Simulation summary

Calculations on an In atom (bonded to 5 O; 3.60 Å from the defect) at an O vacancy holding one H (charge +1; as H on metal; the missing O was bonded to 2 In, 1 Ga and 1 Zn; nearest metals Ga at 1.8 Å, Zn at 2.0 Å, In at 2.5 Å, In at 3.1 Å and In at 3.7 Å) in amorphous InGaZnO4 of low density (5.24 g/cm³) with r2SCAN (remark: such values missed their lab check, which had only other elements; a learned potential made the glass) yield a quadrupole coupling C_Q of ¹¹⁵In of -193 MHz and a field-gradient asymmetry η of 0.67.